First-principles data

DFT-r2SCAN gives tetragonal As1 Ge4 Th5 (space group I4/m, no. 87) an absolute value of the nuclear quadrupole coupling constant of arsenic of 7.77 MHz and a highest nuclear quadrupole resonance frequency of arsenic of 3.89 MHz.

r2SCAN+rVV10 gives Cs2LiRhBr6 (space group P-3m1) an absolute value of the nuclear quadrupole coupling constant of lithium of 0.022 MHz, a highest nuclear quadrupole resonance frequency of lithium of 0.011 MHz, a Rh-site Vzz of 0.21 ×10²¹ V/m², an EFG asymmetry parameter η at the Rh site of 0.00, a Br-site Vzz of 38.6 ×10²¹ V/m² and an EFG asymmetry parameter η at the Br site of 0.12.